Calculated properties

When an extra carbon atom in an interstitial position near the SiO2/SiC(1-100) boundary (4H polytype) (site 0.6 Å deep on the a-SiO2 side of interface 2, coordination 1 C + 1 O for q = +2, 1 C + 2 Si for q = -2) is calculated with HISS (remark: one site in one model; not converged with the cell's size; the same calculation in HSE06 missed its lab check), the effective correlation energy U_eff at charge state -1 is 0.67 eV. When Ga on Al's site near the interface of Al2O3 on Al0.25Ga0.75N(0001) (1.7 Å into the amorphous Al2O3 from interface 1, the Ga face, (0001), of Al0.25Ga0.75N against Al2O3, at a site bonded to 5 O) is calculated with HISS (remark: one site in one model; the same calculation in HSE06 missed its lab check), the effective correlation energy U_eff at charge state -1 is -1.18 eV. When interstitial O near the interface of SiO2 on the polar faces of GaN (5.1 Å into the GaN from interface 2, the N face, (000-1), of GaN against SiO2, bonded to 4 Ga at charge +2, bonded to 3 Ga at charge -2) is calculated with HSE06 (remark: one site in one model; includes a wider rearrangement of the stack; the defect moves or rebonds away from this site; this method missed its lab check), the effective correlation energy U_eff at charge state +1 is 0.00 eV and the effective correlation energy U_eff at charge state 0 is 1.92 eV. We ran HISS on an As vacancy near the interface of HfO2 on GaAs(110) (0.9 Å into the GaAs from interface 1, the upper (110) face of GaAs against HfO2, at a site bonded to 3 Ga + 1 Hf) (remark: one site in one model; includes a wider rearrangement of the stack; the defect moves or rebonds away from this site; not converged with the cell's size; the same calculation in HSE06 missed its lab check) and found that its effective correlation energy U_eff at charge state -1 is 0.62 eV and its effective correlation energy U_eff at charge state -2 is -0.26 eV.